Calculated properties

When a surface N atom (bonded to 5 Ti, and to Hf of the adsorbate; 0.2 Å above the adsorbate-free surface's top heavy atom) beside the adsorbed product of the step Hf(NEtMe)4 → Hf(NEtMe)3* + NEtMe* on bare TiN(100) (coverage 0.86 per nm²) is calculated with PBEsol ΔSCF on r2SCAN+rVV10 geometries (remark: its lab check passed, but had no case like this; the product may have lower forms; the hole is probably overscreened in this small cell), the core-level N 1s binding energy (from the Fermi level, calibrated to one measured line) is 397.66 eV and the core-level N 1s binding-energy shift (relative to the substrate's own line) is 0.22 eV.

When an O atom (neighbours In at 2.10 Å (which has 6 O), In at 2.12 Å (5 O), In at 2.14 Å (6 O)) in a-In–Ga–Zn–O with cation ratio In:Ga:Zn = 3:1:1 (defect-free quenched configuration #3, spectral broadening 1 eV, measured ZnO peak used as the energy calibration standard) is calculated with r2SCAN with a full core hole (remark: not checked against measurements; a learned potential made the glass), the peak cross-section of the O K-edge absorption (1st of 3 peaks) is 1.14 Mb, the peak cross-section of the O K-edge absorption (2nd of 3 peaks) is 0.72 Mb and the peak cross-section of the O K-edge absorption (3rd of 3 peaks) is 0.62 Mb.

When the [VO2Cl2(OH)]²⁻ anion in water (trigonal bipyramidal, spin multiplicity 1) is calculated with ωB97M-V/SMD//B3LYP-D4 with 12 explicit outer waters, the total intrinsic atomic orbital charge on the outer waters is -0.42 e.

When a molecule of N2 occupying an interstice in an amorphous oxide of In and Zn in the atomic ratio 1:1 (site: beside a void, form at q = 0: N2 molecule, metal bonds: none on either N, EC − EF = 0 eV, reference: N2(g)) is calculated with HSE06 hybrid DFT (remark: a learned potential made the glass; not checked against measurements; without dispersion; one site in one model), the formation energy (charge 0) is 1.15 eV.

We ran RPBE on a near-interface N dangling bond with three Ga back bonds for SiO2 on polar-oriented Al0.25Ga0.75N (0.9 Å into the Al0.25Ga0.75N from interface 2, the N face, (000-1), of Al0.25Ga0.75N against SiO2, total charge 0, reaction: N• + H2 → N-H + H) (remark: one path at one site in one model; a route with other bond changes is lower; a higher saddle may be missing; not checked against measurements) and found that its energy of the transition state relative to the neutral dangling bond alone and H2 in the gas is 1.52 eV.

When an O atom (bonded to 1 Ga and 2 Zn; 3.56 Å from the defect) at interstitial H (charge +1; as a hydroxyl; nearest metals Zn at 2.6 Å, In at 2.6 Å, In at 2.8 Å, Zn at 2.8 Å and Ga at 3.0 Å) in a-In–Ga–Zn–O with cation ratio In:Ga:Zn = 1:1:2 is calculated with LAK on r2SCAN geometries (remark: such values missed their lab check; a learned potential made the glass), the quadrupole coupling C_Q of ¹⁷O is 4.03 MHz.

We ran DFT-LDA on rock salt AlN with Er on 8.33% of the cation sites (stress-free, one quasi-random Al44Er4N48 cell) (remark: the same calculation in r2SCAN+rVV10 missed its lab check) and found that its energy relative to the wurtzite phase is 223.6 meV per formula unit.

We ran scalar-relativistic MP2 on a two-atom system of uncharged Xe and Ir in free space (lowest-lying state found, measured from the free-atom dissociation limit) (remark: not checked against measurements; lacks spin-orbit coupling, which matters here) and found that its interaction energy (1.2 Å apart) is 140.1 eV, its interaction energy (1.3 Å apart) is 90.63 eV, its interaction energy (1.4 Å apart) is 58.29 eV, its interaction energy (1.5 Å apart) is 37.42 eV, its interaction energy (1.6 Å apart) is 23.87 eV and its interaction energy (1.8 Å apart) is 9.370 eV.

When CH3N(CH2)CH3 on the (0001) surface of cobalt is calculated with r2SCAN+rVV10//rev-vdW-DF2 (remark: the same calculation in rev-vdW-DF2 missed its lab check), the formation energy (against CH4(g), NH3(g) and H2(g)) is 2.25 eV.

We ran r2SCAN+rVV10 on the reaction Si-N + H2 → Si-H + H-N of one molecule with one Si-N bond in a-SiBCN containing 8 at.% H (Si28B24N54C8H10 cell) (one typical site: 1.77 Å bond, attacked Si with 4 N neighbors, leaving N with 1 B and 2 Si neighbors, angles to the bond 110° and 130°) (remark: the glass is a bond-switching model; other bonds change too; this glass's gap and easiest reactions may be those of defects; the attacked bond doesn't fully break) and found that its zero-point correction to the reaction energy (from the free gas and the empty glass) is 0.37 eV.

When H_i defect in amorphous In-Ga-Zn oxide, cation ratio In:Ga:Zn = 2:1:1 (defect charge -1, hydroxyl bridging Zn and In via its O, with bonds of 1.96 and 2.22 Å respectively, H to next O 2.11 Å) is calculated with r2SCAN meta-GGA (remark: a learned potential made the glass; this method's wavenumbers just missed their lab check), the harmonic O-H stretch wavenumber is 3682 cm-1, the O-H bond length is 0.968 Å and the Bader charge of H is 0.57 e.

When a missing Si atom adjacent to an O interstitial defect in beta-silicon nitride (space group P63/m, hexagonal) (charge +3, spin 1/2, about C1 symmetry, nucleus: N with 1 O at 1.41 Å and 2 Si at 1.72 to 1.74 Å, 2.26 Å from the atom with the most spin) is calculated with r2SCAN on HSE06 geometries (remark: in a test radical the isotropic part was over 25% off the all-electron value), the isotropic ¹⁴N hyperfine coupling a is 6.34 MHz and the axial ¹⁴N hyperfine coupling b (A∥ = a + 2b) is 1.24 MHz.